Simulation summary

Within hybrid DFT (HSE06), YSc2Pd4In(10-10) surface (space group R-3m) (6.7 Å film) is found to have a density of electronic states g(E) within roughly 0.2 eV on either side of the Fermi level of 0.543 states/eV per atom.
A slab cut parallel to the (001) plane of La2Ni3Si2 (about 12 Å thick (on the ordered crystal's own axes)) was studied in hybrid DFT (HSE06), where its density of electronic states g(E) within roughly 0.2 eV on either side of the Fermi level equals 0.469 states/eV per atom.
Cu5Al4(110) surface (space group I4/mmm) (11.1 Å film) was studied in HISS, where its density of electronic states g(E) within roughly 0.2 eV on either side of the Fermi level equals 0.304 states/eV per atom.
Within DFT-LDA, the (10-10) surface of TiV2 (space group P63/mmc) (13.0 Å film) is found to have a density of electronic states g(E) within roughly 0.2 eV on either side of the Fermi level of 1.682 states/eV per atom.
Within DFT (r2SCAN), MnCo4(101) surface (space group I4/m) (8.7 Å film) is found to have a density of electronic states g(E) within roughly 0.2 eV on either side of the Fermi level of 0.777 states/eV per atom, a spin polarisation near the Fermi level of -65.52 % and a largest local spin magnetic moment μ_spin of 3.592 μB.
V8Ru(101) surface (space group I4/mmm) (5.6 Å film) was studied in hybrid DFT (HSE06), where its density of electronic states g(E) within roughly 0.2 eV on either side of the Fermi level equals 0.902 states/eV per atom.
Within DFT-LDA, Y3Al(111) surface (space group Pm-3m) (10.9 Å film) is found to have a density of electronic states g(E) within roughly 0.2 eV on either side of the Fermi level of 1.470 states/eV per atom.
The (101) surface of Sc3Pd2 (space group P4/mmm) (12.8 Å film) was studied in DFT (r2SCAN), where its density of electronic states g(E) within roughly 0.2 eV on either side of the Fermi level equals 0.966 states/eV per atom.
Within WC, HfTa2Nb2(10-11) surface (space group R-3m) (11.7 Å film) is found to have a density of electronic states g(E) within roughly 0.2 eV on either side of the Fermi level of 1.476 states/eV per atom.
CaAuGa (space group C2/m) was studied in SCAN+rVV10, where its density of electronic states g(E) within roughly 0.2 eV on either side of the Fermi level equals 0.440 states/eV per atom.
A slab cut parallel to the (100) plane of CrRh3 (about 8 Å thick) was studied in DFT-LDA, where its density of electronic states g(E) within roughly 0.2 eV on either side of the Fermi level equals 1.473 states/eV per atom, its spin polarisation near the Fermi level equals 16.40 % and its largest local spin magnetic moment μ_spin equals 2.568 μB.
Within DFT (PBEsol), scandium monosilicide(001) surface (space group Pnma) (5.3 Å film) is found to have a density of electronic states g(E) within roughly 0.2 eV on either side of the Fermi level of 1.147 states/eV per atom.
A slab cut parallel to the (001) plane of Ir2RhAl8 (about 11 Å thick (on the ordered crystal's own axes), with Pt for the outermost Al) was studied in DFT (r2SCAN), where its density of electronic states g(E) within roughly 0.2 eV on either side of the Fermi level equals 0.488 states/eV per atom.
Within vdW-DF2, Pd4Te(001) surface (space group P-42_1c) (5.7 Å film) is found to have a density of electronic states g(E) within roughly 0.2 eV on either side of the Fermi level of 0.814 states/eV per atom.
Within DFT-LDA, δ′-dititanium nitride(101) surface (11.2 Å film) is found to have a density of electronic states g(E) within roughly 0.2 eV on either side of the Fermi level of 0.772 states/eV per atom.
Within DFT (r2SCAN), the (100) surface of MgMnGe (space group P4/nmm) (9.6 Å film) is found to have a density of electronic states g(E) within roughly 0.2 eV on either side of the Fermi level of 0.488 states/eV per atom, a spin polarisation near the Fermi level of -21.82 % and a largest local spin magnetic moment μ_spin of 3.519 μB.